Simulation summary

HSE06 predicts that magnesium pyrovanadate (Mg2V2O7) [C2/m] (-1.5% biaxial strain in the (100) plane, other dimensions held) has a computed energy band gap of 4.09 eV.
HLE17 gives Ti3Ru [Immm] a computed energy band gap of 0.00 eV.
HSE06 gives SnGe5N8 [F-43m] (-1.6% biaxial strain in the (001) plane) a computed energy band gap of 3.20 eV.
r2SCAN gives Sn7C [Pmm2] (-0.75% uniaxial strain along [001]) a computed energy band gap of 0.00 eV.